When lead selenide [No. 216] is calculated with hybrid DFT (HSE06), the calculated band gap is 0.9 eV. Experiment gives PbSe (halite, Fm-3m) a band gap of 0.27 eV.
When Ni₂PdIrSi₄ [No. 6] (-1% (010) biaxial strain) is calculated with SCAN, the calculated band gap is 0.0 eV.
We ran mBJ on GaFe₃O₆ [No. 146] (+0.5% (0001) biaxial strain) and found that its calculated band gap is 2.2 eV.
We ran GLLB-SC on monoclinic rubidium molybdate and found that its calculated band gap is 6.9 eV.
When Hf₂SrBaO₆ [No. 123] is calculated with PBE0@PBE, the calculated band gap is 6.1 eV.
When ordered In₀.₇₅Ga₀.₂₅Se [No. 65] is calculated with revPBE, the calculated band gap is 0.0 eV.
When PtRbCsI₆ [No. 216] (-0.8% (111) biaxial strain) is calculated with AM05, the calculated band gap is 0.3 eV.
When Zn₂ScSbO₆ [No. 225] is calculated with DFT (r2SCAN), the calculated band gap is 0.0 eV.
When zinc silicon nitride [No. 156] (uniaxial [0001] strain of -0.5%) is calculated with DFT-LDA, the calculated band gap is 0.9 eV.
We ran HSE03 on zinc-blende germanium carbide and found that its calculated band gap is 2.2 eV.
When AlInTi₄C₂ [No. 187] is calculated with DFT (PBE), the calculated band gap is 0.0 eV.
When Bi₂Au₃PS₆ [No. 164] is calculated with DFT-LDA, the calculated band gap is 0.0 eV.